Relaxed structures from a DFT study of C on Mg's site in MgZnSe2 (P-4m2)

They can include metastable forms and reference structures, such as a clean host or a free molecule. Learned potentials proposed many of the starting structures, and made any amorphous part.

A periodic cell (CMg11Se24Zn12, charge +2), relaxed in r2SCAN+rVV10 with forces of up to 0.10 eV/Å left:
48
Lattice="-4.0806 -8.1612 -5.8158 4.0806 -8.1612 5.8158 -8.1612 4.0806 5.8158" pbc="T T T"
Zn -6.225 -6.226 -2.949
Se -6.177 -4.163 -1.595
Se -2.103 -4.198 -1.604
Se -2.081 -12.133 -1.547
Se -6.105 -8.186 -1.534
Se -2.052 -8.169 -1.484
Mg -4.124 -12.177 0.011
Mg -4.141 -4.152 -0.041
Mg -8.21 -4.121 0.005
Mg -4.103 -8.212 0.07
Se -0.029 -14.673 1.216
Se -0.011 -1.659 1.189
Se -8.119 -6.146 1.506
Se -4.053 -6.143 1.539
Se -8.136 -2.052 1.46
Se -4.114 -2.076 1.456
Se 0.029 -10.237 1.586
Se 0.084 -6.076 1.576
Se -4.134 -10.232 1.659
Zn -10.135 -2.178 2.83
Zn -2.115 -1.949 2.813
Zn -6.082 -6.099 2.916
Zn -2.001 -6.104 2.893
Zn -10.122 -6.004 2.855
Zn -6.126 -2.079 2.886
Zn -2.027 -10.202 2.954
Zn -6.211 -10.103 2.98
Se -1.984 -3.995 4.174
Se -6.085 -8.114 4.343
Se -1.901 -8.132 4.293
Se -6.121 -4.075 4.293
Se -6.125 -0.043 4.289
Se -6.532 -12.232 4.589
Se 2.41 -8.163 4.588
Mg -4.027 -4.049 5.733
Mg -8.2 -0.004 5.732
Mg -8.168 -8.166 5.765
C 4.063 -8.161 5.807
Mg -3.981 -8.137 5.795
Mg -4.079 -0.024 5.806
Mg 0.062 -8.112 5.924
Mg -8.126 -4.079 5.863
Se -4.079 -6.075 7.315
Se -4.062 -2.061 7.347
Se -0.126 -6.044 7.399
Zn -6.047 -6.214 8.731
Zn -2.179 -6.172 8.802
Zn -6.019 -1.941 8.766

A periodic cell (CMg11Se24Zn12), relaxed in r2SCAN+rVV10 with forces of up to 0.13 eV/Å left:
48
Lattice="-4.0806 -8.1612 -5.8158 4.0806 -8.1612 5.8158 -8.1612 4.0806 5.8158" pbc="T T T"
Zn -2.185 -6.079 -2.946
Zn -6.038 -6.026 -2.933
Se -2.045 -12.126 -1.519
Se -6.101 -8.089 -1.513
Se -2.048 -8.101 -1.47
Se -2.111 -4.075 -1.504
Se -6.254 -4.039 -1.463
Mg -4.087 -12.185 0.028
Mg -4.158 -4.096 0.007
Mg -0.013 -12.216 0.111
Mg -4.095 -8.186 0.067
Mg 0.012 -8.06 0.053
Mg -8.322 -4.093 0.072
Se 0.018 -1.67 1.319
Se -0.041 -14.34 1.449
Se -8.13 -6.145 1.544
Se 0.093 -5.969 1.542
Se -8.22 -2.035 1.548
Se -4.114 -2.039 1.518
Se -0.009 -10.116 1.585
Se -4.048 -6.121 1.573
Se -4.144 -10.209 1.664
Zn -2.056 -1.881 2.83
Zn -10.162 -5.981 2.891
Zn -1.957 -6.046 2.904
Zn -6.165 -2.075 2.899
Zn -6.231 -10.189 3.022
Zn -2.038 -10.151 2.986
Zn -6.092 -6.142 2.953
Se -1.982 -3.951 4.22
Se -1.904 -8.08 4.331
Se -6.123 -4.09 4.309
Se -6.102 -0.036 4.273
Se -6.122 -8.161 4.37
Se -6.475 -12.393 4.47
Se 2.393 -8.25 4.462
C -8.165 2.904 5.057
Mg -8.169 0.249 5.735
Mg -4.005 -8.178 5.813
Mg -4.032 -4.079 5.766
Mg -4.072 -0.007 5.802
Mg 0.158 -8.134 5.885
Se -4.085 -6.117 7.302
Se -4.068 -2.056 7.342
Se 0.002 -6.067 7.368
Zn -2.068 -6.165 8.713
Zn -6.1 -6.126 8.746
Zn -6.03 -1.965 8.799

A periodic cell (CMg11Se24Zn12, charge -2), relaxed in r2SCAN+rVV10 with forces of up to 0.13 eV/Å left:
48
Lattice="-4.0806 -8.1612 -5.8158 4.0806 -8.1612 5.8158 -8.1612 4.0806 5.8158" pbc="T T T"
Zn -6.001 -6.104 -2.842
Zn -2.069 -10.154 -2.661
Zn -2.072 -6.041 -2.718
Se -6.211 -8.115 -1.367
Se -6.339 -4.075 -1.415
Se -2.095 -3.981 -1.418
Se -1.923 -12.166 -1.332
Se -1.975 -8.08 -1.289
Mg -4.037 -12.223 0.043
Mg -8.605 -4.187 -0.006
Mg -4.178 -4.072 0.038
Mg -4.113 -8.17 0.092
Mg 0.122 -12.218 0.236
Mg 0.067 -7.993 0.22
Se 0.086 -5.836 1.545
Se -8.268 -2.126 1.498
Se -4.086 -10.229 1.634
Se -8.273 -6.152 1.58
Se -4.086 -6.11 1.609
Se -4.081 -2.048 1.609
Se 0.097 -14.262 1.687
Se 0.267 -10.089 1.681
Se 0.066 -1.685 1.842
Zn -6.302 -10.327 2.829
Zn -1.888 -10.264 2.919
Zn -6.18 -6.171 2.913
Zn -1.91 -6.073 2.873
Zn -6.215 -2.068 2.877
Zn -1.972 -1.991 3.01
Zn 1.963 -6.119 3.071
Se -6.174 -8.282 4.238
Se -1.85 -8.188 4.236
Se -6.257 0.014 4.229
Se -6.196 -4.105 4.28
Se -2.003 -4.065 4.337
Se 2.513 -7.685 4.873
Mg -8.244 1.249 5.471
Mg -4.009 -8.427 5.569
Mg -4.105 -4.123 5.726
Mg 0.203 -8.238 5.813
Mg -4.264 -0.008 5.828
Se -3.91 -6.339 6.919
Se 0.133 -6.15 7.313
Se -4.236 -2.106 7.278
Zn -1.979 -6.292 8.444
Zn -5.55 -6.063 8.709
Se -2.578 -4.344 9.864
C -4.488 -5.063 10.092

A periodic cell (CMg11Se24Zn12, charge -1, net moment 1 μB), relaxed in r2SCAN+rVV10 with forces of up to 0.13 eV/Å left:
48
Lattice="-4.0806 -8.1612 -5.8158 4.0806 -8.1612 5.8158 -8.1612 4.0806 5.8158" pbc="T T T"
Zn -5.991 -6.093 -2.87
Zn -2.154 -6.104 -2.876
Zn -2.099 -10.191 -2.73
Se -2.129 -4.033 -1.488
Se -1.972 -12.265 -1.417
Se -6.151 -8.106 -1.411
Se -2.023 -8.094 -1.391
Se -6.284 -4.081 -1.413
Mg 0.058 -12.304 0.123
Mg -4.04 -12.247 0.051
Mg -4.092 -8.16 0.084
Mg 0.009 -7.986 0.113
Mg -8.431 -4.131 0.077
Mg -4.159 -4.088 0.066
Se 0.005 -14.373 1.506
Se -0.049 -10.152 1.5
Se 0.058 -5.872 1.495
Se -8.23 -2.05 1.527
Se -4.095 -10.225 1.628
Se -8.226 -6.13 1.62
Se -4.04 -6.124 1.622
Se -4.046 -2.065 1.62
Se 0.009 -1.801 1.799
Zn -6.227 -10.171 2.881
Zn -6.13 -6.124 2.937
Zn -1.89 -6.093 2.918
Zn -6.17 -2.057 2.89
Zn -2.013 -10.222 2.992
Zn -1.977 -2.046 3.055
Se -6.457 -12.336 4.187
Se 2.386 -8.208 4.192
Se -6.099 -8.186 4.311
Se -1.799 -8.162 4.339
Se -6.162 -4.075 4.313
Se -6.167 0.012 4.251
Se -2.023 -4.109 4.39
Mg -8.199 1.037 5.462
Mg -3.963 -8.239 5.725
Mg -4.108 -4.114 5.802
Mg -4.158 0.071 5.813
Mg 0.307 -8.235 5.885
Se -4.102 -6.208 7.236
Se 0.106 -6.153 7.338
Se -4.107 -2.019 7.261
Zn -6.167 -6.196 8.629
Zn -2.008 -6.223 8.56
Zn -6.111 -1.931 8.673
C -4.088 -5.058 10.403

A periodic cell (CMg11Se24Zn12, charge +1, net moment 1 μB), relaxed in r2SCAN+rVV10 with forces of up to 0.19 eV/Å left:
48
Lattice="-4.0806 -8.1612 -5.8158 4.0806 -8.1612 5.8158 -8.1612 4.0806 5.8158" pbc="T T T"
Zn -2.194 -6.099 -2.958
Zn -6.075 -6.017 -2.912
Se -6.085 -8.106 -1.551
Se -2.047 -12.129 -1.526
Se -2.057 -8.128 -1.499
Se -2.089 -4.114 -1.492
Se -6.267 -4.036 -1.455
Mg -4.1 -12.185 0.017
Mg 0.016 -8.138 0.026
Mg -4.162 -4.109 -0.001
Mg -0.012 -12.214 0.104
Mg -4.096 -8.211 0.056
Mg -8.311 -4.083 0.096
Se 0.006 -1.735 1.134
Se -0.075 -14.339 1.454
Se -8.114 -6.165 1.512
Se -4.042 -6.141 1.548
Se -4.126 -2.042 1.495
Se 0.018 -10.139 1.622
Se 0.102 -6.092 1.597
Se -8.232 -2.028 1.558
Se -4.132 -10.223 1.663
Zn -2.083 -1.875 2.795
Zn -6.076 -6.151 2.93
Zn -1.992 -6.076 2.916
Zn -10.097 -5.996 2.887
Zn -6.167 -2.084 2.889
Zn -2.034 -10.155 2.993
Zn -6.223 -10.129 2.975
Se -1.963 -3.947 4.17
Se -1.896 -8.088 4.342
Se -6.122 -4.103 4.286
Se -6.12 -0.052 4.277
Se -6.124 -8.154 4.368
Se -6.51 -12.372 4.48
Se 2.416 -8.267 4.482
C -8.166 3.704 5.505
Mg -4.019 -4.075 5.719
Mg -4.004 -8.191 5.804
Mg -8.166 -0.023 5.769
Mg -4.055 -0.02 5.765
Mg 0.128 -8.102 5.929
Se -4.083 -6.111 7.279
Se -4.058 -2.063 7.315
Se -0.035 -6.038 7.406
Zn -6.056 -6.206 8.733
Zn -2.119 -6.21 8.707
Zn -5.989 -1.93 8.77

A periodic cell (CMg11Se24Zn12, charge +1, net moment 1 μB), relaxed in r2SCAN+rVV10 with forces of up to 0.31 eV/Å left:
48
Lattice="-4.0806 -8.1612 -5.8158 4.0806 -8.1612 5.8158 -8.1612 4.0806 5.8158" pbc="T T T"
Zn -2.179 -6.137 -2.968
Zn -6.081 -6.056 -2.912
Se -2.067 -12.139 -1.532
Se -6.105 -8.125 -1.534
Se -2.066 -8.145 -1.495
Se -6.258 -4.056 -1.467
Se -2.097 -4.135 -1.502
Mg -4.108 -12.196 0.027
Mg 0.005 -8.14 0.032
Mg -4.165 -4.121 0
Mg -0.037 -12.226 0.095
Mg -4.104 -8.216 0.063
Mg -8.297 -4.099 0.081
Se -0.026 -1.758 1.156
Se -0.073 -14.356 1.449
Se -8.154 -6.162 1.525
Se -4.139 -2.053 1.499
Se -8.23 -2.043 1.545
Se 0.007 -10.149 1.617
Se -4.07 -6.147 1.557
Se 0.071 -6.093 1.599
Se -4.141 -10.233 1.67
Zn -2.109 -1.902 2.821
Zn -6.113 -6.15 2.935
Zn -2.016 -6.078 2.926
Zn -10.162 -6.004 2.868
Zn -6.175 -2.087 2.895
Zn -6.224 -10.167 3.009
Zn -2.041 -10.162 2.996
Se -1.986 -3.963 4.197
Se -1.924 -8.097 4.343
Se -6.132 -4.101 4.297
Se -6.135 -0.06 4.291
Se -6.146 -8.161 4.367
Se -6.498 -12.384 4.483
Se 2.374 -8.26 4.478
Mg -4.039 -4.081 5.745
Mg -4.032 -8.192 5.808
Mg -8.187 -0.024 5.771
Mg -4.074 -0.025 5.791
Mg 0.099 -8.114 5.927
Se -4.105 -6.125 7.299
Se -4.061 -2.069 7.333
Se -0.046 -6.055 7.416
Zn -6.077 -6.219 8.743
Zn -2.135 -6.233 8.709
Zn -6.015 -1.946 8.761
C -4.103 -4.373 11.384

A periodic cell (CMg11Se24Zn12, charge +1, net moment 1 μB), relaxed in r2SCAN+rVV10 with forces of up to 0.23 eV/Å left:
48
Lattice="-4.0806 -8.1612 -5.8158 4.0806 -8.1612 5.8158 -8.1612 4.0806 5.8158" pbc="T T T"
Zn -2.114 -6.169 -2.992
Zn -6.099 -6.12 -2.952
Se -6.095 -8.149 -1.551
Se -2.059 -12.142 -1.55
Se -2.059 -8.149 -1.508
Se -6.208 -4.096 -1.527
Se -2.088 -4.147 -1.542
Mg -4.101 -12.192 0.009
Mg -0.011 -12.227 0.029
Mg 0.015 -8.147 0.023
Mg -8.255 -4.095 0.032
Mg -4.143 -4.121 -0.018
Mg -4.099 -8.214 0.05
Se -0.002 -1.738 1.184
Se -0.044 -14.446 1.36
Se -8.135 -6.151 1.502
Se -4.055 -6.144 1.537
Se -4.11 -2.054 1.482
Se -8.187 -2.037 1.507
Se 0.03 -10.178 1.602
Se 0.089 -6.092 1.58
Se -4.138 -10.23 1.652
Zn -10.165 -6.009 2.836
Zn -2.059 -1.93 2.792
Zn -6.097 -6.131 2.912
Zn -1.999 -6.094 2.896
Zn -6.145 -2.076 2.883
Zn -6.216 -10.173 3.008
Zn -2.033 -10.183 2.961
Se -1.979 -3.984 4.182
Se -6.109 -8.141 4.344
Se -1.923 -8.115 4.31
Se -6.12 -4.091 4.285
Se -6.121 -0.044 4.284
Se -6.474 -12.311 4.51
Se 2.374 -8.208 4.507
Mg -4.028 -4.061 5.739
Mg -4.008 -8.158 5.803
Mg -8.179 -0.006 5.765
Mg -4.063 -0.023 5.787
Mg 0.093 -8.117 5.896
Se -4.075 -6.093 7.307
Se -4.06 -2.061 7.337
Se -0.05 -6.057 7.391
Zn -6.049 -6.174 8.76
Zn -2.118 -6.177 8.751
Zn -6.012 -1.986 8.789
C -4.086 -4.18 11.527

A periodic cell (CMg11Se24Zn12, charge -1, net moment 1 μB), relaxed in r2SCAN+rVV10 with forces of up to 0.15 eV/Å left:
48
Lattice="-4.0806 -8.1612 -5.8158 4.0806 -8.1612 5.8158 -8.1612 4.0806 5.8158" pbc="T T T"
Zn -5.996 -6.105 -2.851
Zn -2.102 -6.111 -2.778
Zn -2.095 -10.146 -2.729
Se -1.941 -12.147 -1.353
Se -6.169 -8.13 -1.414
Se -6.33 -4.084 -1.424
Se -2.102 -4.072 -1.39
Se -1.992 -8.11 -1.31
Mg -4.055 -12.224 0.039
Mg -8.521 -4.166 0.033
Mg -4.114 -8.183 0.097
Mg -4.206 -4.096 0.06
Mg 0.101 -12.182 0.244
Mg 0.056 -8.009 0.215
Se 0.084 -5.839 1.534
Se -8.264 -2.1 1.513
Se 0.062 -14.275 1.618
Se -8.26 -6.155 1.577
Se -4.078 -6.127 1.614
Se -4.089 -2.063 1.6
Se -4.093 -10.243 1.654
Se 0.241 -10.078 1.739
Se 0.047 -1.691 1.737
Zn -6.276 -10.245 2.858
Zn -6.169 -6.164 2.913
Zn -1.912 -6.06 2.885
Zn -6.211 -2.091 2.885
Zn -1.923 -10.238 2.963
Zn 2.04 -5.957 2.957
Zn -1.972 -2.008 2.962
Se -6.624 -12.493 4.084
Se -6.212 0.006 4.216
Se -6.173 -8.242 4.278
Se -1.882 -8.154 4.276
Se -6.198 -4.111 4.292
Se -2.01 -4.054 4.332
Se 2.492 -7.715 4.737
Mg -8.209 1.055 5.482
Mg -4.029 -8.352 5.64
Mg -4.109 -4.106 5.728
Mg 0.173 -8.256 5.822
Mg -4.202 0.024 5.792
Se -3.987 -6.269 7.051
Se 0.137 -6.157 7.298
Se -4.171 -2.063 7.261
Zn -1.963 -6.294 8.45
Zn -5.651 -6.195 8.837
C -4.428 -5.033 10.137

A periodic cell (CMg11Se24Zn12, charge -3, net moment 1 μB), relaxed in r2SCAN+rVV10 with forces of up to 0.16 eV/Å left:
48
Lattice="-4.0806 -8.1612 -5.8158 4.0806 -8.1612 5.8158 -8.1612 4.0806 5.8158" pbc="T T T"
Se -4.201 -6.319 -4.038
Zn -2.093 -10.276 -2.856
Zn -6.195 -6.014 -2.8
Zn -2.176 -6.047 -2.816
Se -1.853 -12.343 -1.456
Se -2.027 -8.165 -1.465
Se -6.256 -8.117 -1.417
Se -6.376 -3.963 -1.431
Se -2.123 -3.986 -1.438
Mg -3.968 -12.253 -0.056
Mg -8.648 -3.763 -0.123
Mg -4.12 -8.077 -0.043
Mg -4.227 -3.967 -0.015
Mg -0.025 -8.287 0.094
Mg -8.284 -8.074 0.105
Mg -0.096 -3.979 0.124
Se -3.992 -10.156 1.404
Se 0.007 -10.389 1.476
Se -0.052 -6.145 1.51
Se -4.115 -6.024 1.491
Se -8.265 -5.912 1.472
Se -4.137 -1.973 1.582
Se -8.271 -1.905 1.594
Se -0.066 -2.021 1.686
Zn -1.954 -10.187 2.849
Zn -6.226 -5.931 2.817
Zn -5.887 -10.13 2.921
Zn 1.918 -10.076 2.93
Zn 1.981 -6.174 2.928
Zn -2.07 -6.103 2.914
Zn -6.209 -1.993 2.935
Zn -2.047 -2.016 2.989
Se -6.113 -7.902 4.161
Se -2.06 -8.149 4.298
Se -6.153 -3.997 4.326
Se 2.08 -8.122 4.351
Se -2.052 -4.099 4.361
Se -6.226 -0.033 4.356
C -6.34 -11.045 4.57
Mg -7.761 -9.552 5.305
Mg -4.18 -8.099 5.754
Mg 0.04 -8.113 5.797
Mg -4.105 -4.031 5.867
Se -4.154 -6.108 7.316
Se -0.049 -6.075 7.361
Se -4.071 -1.994 7.369
Zn -2.091 -6.161 8.685
Se -2.642 -4.737 10.497

A periodic cell (CMg11Se24Zn12, charge -2), relaxed in r2SCAN+rVV10 with forces of up to 0.19 eV/Å left:
48
Lattice="-4.0806 -8.1612 -5.8158 4.0806 -8.1612 5.8158 -8.1612 4.0806 5.8158" pbc="T T T"
Se -4.229 -6.393 -4.095
Zn -2.113 -10.287 -2.849
Zn -6.178 -6.051 -2.799
Zn -2.218 -6.089 -2.846
Se -1.884 -12.362 -1.457
Se -2.022 -8.187 -1.485
Se -6.344 -3.975 -1.46
Se -2.13 -4.043 -1.469
Se -6.244 -8.149 -1.418
Mg -4.106 -8.072 -0.05
Mg -8.556 -3.805 -0.145
Mg -3.99 -12.267 -0.02
Mg -4.212 -3.966 -0.016
Mg -0.022 -8.321 0.073
Mg -8.262 -8.126 0.112
Mg -0.124 -4.072 0.127
Se 0.013 -10.474 1.405
Se -3.957 -10.147 1.416
Se -8.303 -5.925 1.426
Se -0.027 -6.206 1.527
Se -4.101 -6.021 1.483
Se -8.31 -1.903 1.531
Se -4.143 -1.979 1.586
Se -0.059 -2.092 1.658
Zn -1.91 -10.193 2.831
Zn -6.218 -5.868 2.773
Zn 1.892 -10.165 2.887
Zn -5.797 -10.037 2.947
Zn 2.018 -6.21 2.944
Zn -2.059 -6.114 2.917
Zn -6.232 -1.963 2.901
Zn -2.045 -2.035 2.976
Se -6.048 -7.839 4.145
Se -2 -8.165 4.293
Se 2.062 -8.213 4.317
Se -6.155 -3.963 4.315
Se -2.045 -4.106 4.355
Se -6.232 -0.015 4.377
C -6.452 -10.948 4.56
Mg -7.769 -9.277 5.413
Mg -4.101 -8.05 5.751
Mg 0.06 -8.101 5.856
Mg -4.093 -4.021 5.863
Se -4.14 -6.084 7.35
Se -0.094 -6.06 7.444
Se -4.001 -2.016 7.437
Zn -2.141 -6.115 8.813
Se -2.909 -4.511 10.543

A periodic cell (CMg11Se24Zn12, charge -1, net moment 1 μB), relaxed in r2SCAN+rVV10 with forces of up to 0.14 eV/Å left:
48
Lattice="-4.0806 -8.1612 -5.8158 4.0806 -8.1612 5.8158 -8.1612 4.0806 5.8158" pbc="T T T"
Zn -2.177 -10.178 -2.914
Zn -6.043 -6.097 -2.926
Zn -2.205 -6.055 -2.932
Se -2.079 -12.215 -1.501
Se -6.191 -8.122 -1.491
Se -2.086 -8.112 -1.515
Se -6.195 -4.06 -1.511
Se -2.102 -4.038 -1.49
Mg -4.123 -12.204 0.01
Mg -4.125 -8.108 -0.005
Mg -0.072 -8.134 0.022
Mg -4.149 -4.027 0.02
Mg -8.3 -3.929 -0.049
Mg -0.055 -12.291 0.076
Mg -8.188 -8.121 0.073
Mg -0.102 -4.013 0.113
Se -0.045 -14.385 1.452
Se -0.029 -10.184 1.539
Se -4.089 -10.148 1.527
Se -4.129 -6.076 1.55
Se -8.259 -6.014 1.502
Se -0.092 -1.946 1.546
Se -0.029 -6.105 1.564
Se -8.234 -1.968 1.567
Se -4.148 -1.993 1.557
Zn -2.054 -10.182 2.923
Zn -2.074 -6.105 2.935
Zn -6.217 -6.049 2.88
Zn -6.189 -2.07 2.919
Zn -2.06 -2.011 2.919
Zn -6.071 -10.123 2.994
Zn 1.956 -10.104 3.008
Zn 2.012 -6.159 2.994
C -5.805 -11.599 4.312
Se -2.045 -8.143 4.326
Se -6.199 -8.043 4.296
Se -6.168 -4.063 4.334
Se -2.093 -4.062 4.319
Se 2.147 -8.135 4.378
Se -6.184 -0.076 4.371
Mg -4.143 -8.151 5.776
Mg 0.073 -8.13 5.804
Mg -4.112 -4.021 5.854
Se -4.177 -6.117 7.316
Se -0.042 -6.086 7.379
Se -4.078 -2.01 7.412
Zn -2.122 -6.489 8.512
Se -2.8 -4.767 10.495

A periodic cell (CMg11Se24Zn12), relaxed in r2SCAN+rVV10 with forces of up to 0.32 eV/Å left:
48
Lattice="-4.0806 -8.1612 -5.8158 4.0806 -8.1612 5.8158 -8.1612 4.0806 5.8158" pbc="T T T"
Zn -2.113 -10.16 -2.884
Zn -6.027 -6.066 -2.871
Zn -2.197 -6.087 -2.936
Se -2.059 -12.203 -1.49
Se -6.156 -8.111 -1.48
Se -2.084 -8.117 -1.492
Se -2.114 -4.051 -1.504
Se -6.239 -4.035 -1.478
Mg -8.383 -3.96 -0.081
Mg -4.11 -12.176 0.023
Mg -4.113 -8.136 0.043
Mg -0.045 -8.132 0.007
Mg -4.166 -4.035 0.025
Mg -0.034 -12.304 0.083
Mg -8.166 -8.112 0.056
Mg -0.102 -4.045 0.08
Se -0.065 -14.389 1.474
Se -0.052 -10.186 1.518
Se -8.249 -6.014 1.493
Se -8.243 -1.983 1.529
Se -0.032 -1.977 1.542
Se -4.112 -10.166 1.605
Se -4.106 -6.081 1.556
Se -0.005 -6.108 1.56
Se -4.107 -1.993 1.56
Zn -2.045 -10.168 2.95
Zn 1.95 -10.208 2.904
Zn -6.188 -6.052 2.876
Zn -2.054 -6.09 2.933
Zn -6.185 -2.072 2.887
Zn -2.037 -1.972 2.932
Zn -6.086 -10.16 3.085
Se 2.15 -8.141 4.23
Se -6.168 -8.058 4.318
Se -1.965 -8.117 4.34
Se -6.147 -4.056 4.318
Se -2.053 -4.039 4.3
C -6.092 -11.749 4.362
Se -6.175 -0.055 4.359
Mg -4.086 -8.141 5.77
Mg -4.082 -4.005 5.824
Mg 0.131 -8.121 5.854
Se -4.134 -6.101 7.316
Se 0.002 -6.062 7.388
Se -4.025 -1.999 7.4
Zn -2.074 -6.555 8.457
Zn -6.098 -1.97 8.722
Se -3.308 -4.621 10.594

A periodic cell (CMg11Se24Zn12), relaxed in r2SCAN+rVV10 with forces of up to 0.10 eV/Å left:
48
Lattice="-4.0806 -8.1612 -5.8158 4.0806 -8.1612 5.8158 -8.1612 4.0806 5.8158" pbc="T T T"
Zn -2.081 -10.155 -2.962
Zn -6.097 -6.138 -2.959
Zn -2.092 -6.142 -2.967
Se -2.043 -12.191 -1.531
Se -6.114 -8.15 -1.532
Se -2.054 -8.15 -1.521
Se -6.164 -4.103 -1.54
Se -2.073 -4.102 -1.539
Mg -4.081 -12.216 0.01
Mg -4.091 -8.176 0.027
Mg -0.001 -8.147 0.016
Mg -8.233 -4.087 -0.007
Mg -4.118 -4.082 -0.007
Mg -0.023 -4.045 0.002
Se -0.021 -14.425 1.377
Se -0.013 -1.87 1.379
Se -8.164 -6.123 1.521
Se -4.068 -6.117 1.535
Se -8.174 -2.036 1.509
Se -4.092 -2.036 1.517
Se -4.097 -10.207 1.59
Se 0.03 -10.194 1.566
Se 0.047 -6.099 1.558
Zn -2.017 -1.989 2.848
Zn -2.023 -10.194 2.934
Zn -6.119 -6.117 2.907
Zn -2.015 -6.108 2.909
Zn -6.137 -2.034 2.901
Zn -6.158 -10.214 2.975
Se -6.099 -8.143 4.312
Se -1.966 -8.142 4.309
Se -6.127 -4.072 4.29
Se -2.012 -4.037 4.252
Se -6.133 0 4.3
Se -6.338 -12.231 4.434
Se 2.251 -8.148 4.437
C -8.161 -12.226 5.808
Mg -8.154 -8.163 5.821
Mg -4.035 -8.146 5.816
Mg -4.059 -4.063 5.788
Mg -4.08 -0.002 5.812
Mg 0.083 -8.128 5.855
Se -4.075 -6.094 7.336
Se -4.07 -2.042 7.348
Se -0.038 -6.082 7.378
Zn -6.071 -6.09 8.782
Zn -2.089 -6.094 8.781
Zn -6.067 -2.038 8.789

A periodic cell (CMg23Se48Zn24), relaxed in r2SCAN+rVV10:
96
Lattice="0 8.1612 11.6317 8.1612 -12.2419 0 8.1612 12.2419 0" pbc="T T T"
Mg 3.951 0.019 0.046
Mg 12.39 0.024 0.038
Mg 4.08 4.106 0.022
Mg 12.251 4.11 0.017
Mg 8.168 4.209 0.023
Mg 8.159 -8.206 0.127
Se 8.176 10.592 1.325
Se 8.172 6.343 1.442
Se 8.155 -10.324 1.462
Se 8.167 -6.077 1.542
Se 4.114 -2.031 1.511
Se 8.17 -1.986 1.5
Se 12.23 -2.024 1.506
Se 4.045 2.068 1.546
Se 8.172 2.119 1.518
Se 12.285 2.072 1.539
Se 4.085 6.158 1.537
Se 12.251 6.157 1.535
Zn 6.11 10.359 2.836
Zn 10.242 10.357 2.85
Zn 6.131 -6.079 2.925
Zn 10.206 -6.079 2.924
Zn 6.155 -1.99 2.903
Zn 10.19 -1.987 2.9
Zn 1.927 2.101 2.873
Zn 6.113 2.093 2.888
Zn 10.227 2.095 2.894
Zn 14.388 2.107 2.881
Zn 6.167 6.208 2.871
Zn 10.177 6.207 2.875
Se 6.162 8.29 4.224
Se 10.182 8.289 4.227
Se 6.118 -4.026 4.29
Se 10.219 -4.022 4.288
Se 6.118 0.046 4.284
Se 10.209 0.046 4.284
Se 2.059 0.058 4.323
Se 14.268 0.058 4.318
Se 2.052 4.123 4.295
Se 14.277 4.128 4.3
Se 6.14 4.157 4.264
Se 10.2 4.156 4.269
Mg 8.166 -8.159 5.795
Mg 8.169 -4.075 5.793
Mg 8.162 0.041 5.797
Mg 4.098 4.121 5.803
Mg 8.168 4.133 5.812
Mg 12.236 4.115 5.814
Mg 4.119 8.225 5.789
Mg 8.171 8.219 5.801
Mg 12.223 8.219 5.793
Mg 8.161 12.239 5.823
Mg 4.103 -0.018 5.856
Mg 12.222 -0.018 5.855
Se 8.167 -6.112 7.3
Se 8.17 -2.025 7.317
Se 4.103 2.062 7.322
Se 8.169 2.072 7.328
Se 12.227 2.055 7.33
Se 4.088 6.18 7.327
Se 8.169 6.179 7.345
Se 12.243 6.176 7.327
Se 8.164 14.291 7.332
Se 4.008 10.185 7.435
Se 8.172 10.216 7.387
Se 12.331 10.179 7.436
Zn 10.199 2.042 8.73
Zn 6.132 2.053 8.715
Zn 2.03 6.114 8.699
Zn 14.3 6.12 8.695
Zn 6.117 6.161 8.732
Zn 10.218 6.162 8.732
Zn 6.117 14.279 8.706
Zn 10.213 14.279 8.697
Zn 6.248 -2.005 8.813
Zn 10.09 -2.016 8.814
Zn 6.108 10.212 8.754
Zn 10.234 10.216 8.756
Se 2.092 4.079 10.065
Se 6.138 4.102 10.091
Se 10.196 4.102 10.091
Se 14.244 4.086 10.062
Se 6.122 12.263 10.122
Se 10.213 12.269 10.119
Se 6.156 0.033 10.152
Se 10.171 0.021 10.159
Se 6.043 8.18 10.155
Se 10.294 8.182 10.153
Se 1.703 8.041 10.268
Se 14.637 8.042 10.258
C 8.172 19.218 10.865
Mg 8.168 16.644 11.484
Mg 4.1 4.085 11.616
Mg 8.166 4.107 11.629
Mg 12.234 4.089 11.615
Mg 8.17 8.233 11.617
